Computed values

1. baddeleyite-type hafnium oxide, substitutional sulfur impurity at the oxygen site complexed with a substitutional tungsten impurity at the hafnium site (S_O–W_Hf), charge 0, spin 1, on the O site with 3 Hf at a mean 2.08 Å, about C1 symmetry, nucleus: Hf with 7 O at 2.04 to 2.26 Å, 3.35 Å from the atom with the most spin: r2SCAN on HSE06 geometries (remark: hardly checked against measurements for such a metal; the isotropic part lacks core polarization) A_iso(¹⁷⁷Hf) 5.15 MHz, dipolar ¹⁷⁷Hf hyperfine coupling constant T (A∥ = a_iso + 2T) 0.21 MHz